Simulation summary

According to RPBE//r²SCAN+rVV10, the etch step (*Si)GeCl3 + *Si-Cl → *Si-*Si + GeCl4(g), where the two that stay were already bonded before the step (GeCl4 leaving, with a neighbour's Cl; once the site has reacted with 2 Cl2; Ge in place of the reacting Si atom) on (2×1)-reconstructed Si(100) carrying one Cl on every dimer atom (1.18 nm² slab cell) (remark: r2SCAN+rVV10 missed its lab check on barriers; includes the strain of a crowded layer) has an energy barrier of the back reaction from the adsorbed products of 1.75 eV.
According to HSE06 on r²SCAN geometries, a Zn atom (neighbours O at 1.92, 1.94 and 1.97 Å; nearest metal Zn at 2.75 Å; 1.89 Å from the defect) at an O vacancy with one H 2.7 Å away (charge 0; as H on metal; the missing O was bonded to 1 In and 3 Zn; the metals nearest to the vacant site are Zn at 1.8 Å, Zn at 1.9 Å, Zn at 1.9 Å, In at 2.6 Å and In at 2.9 Å) in amorphous indium-zinc oxide (1:2 In:Zn) (remark: a learned potential made the glass; it may ionize in a larger cell; this form is never the stable one in HSE06) has an integrated s spin density within the atom's PAW sphere of 0.030 electrons, a p-orbital spin population in the atom's PAW sphere of 0.043 electrons and a d contribution to the atomic spin moment inside the PAW sphere of 0.014 electrons.